formula & space group & system & method & average volume per atom [Å³ per atom] \\
\hline
Ti$_{3}$Ca$_{4}$O$_{10}$ & I4/mmm, #139 & - & DFT-HSE06 & 11.8 \\
CdSn$_{2}$S$_{3}$ & Cmmm, #65 & Amm2 order & DFT-PBEsol & 22.3 \\